Simulation summary

Ca$_{3}$Sn [Pm$\bar{3}$m] by r2SCAN+SOC => electronic density of states near the Fermi level (within about 0.2 eV) 0.326 states/eV per atom